| crystal | space group | functional | result |
|---|---|---|---|
| MgNa₄Ni₄O₁₀ | P1 | r2SCAN+U | V_zz(Mg) 1.14 ×10²¹ V/m²; asymmetry parameter of the electric field gradient at Mg 0.51; absolute value of eQV_zz/h at the magnesium nucleus 5.46 MHz; Mg NQR frequency ν_NQR (highest line) 1.57 MHz |
| AgHfZn₂ | Cmcm | DFT (r2SCAN) | occupation n_5d per Hf atom 3.5; centroid of the occupied Hf 5d PDOS (E_F = 0) -1.85 eV; occupation n_4d per Ag atom 9.7; centroid of the occupied Ag 4d PDOS (E_F = 0) -5.43 eV; occupation n_3d per Zn atom 9.9; centroid of the occupied Zn 3d PDOS (E_F = 0) -7.37 eV |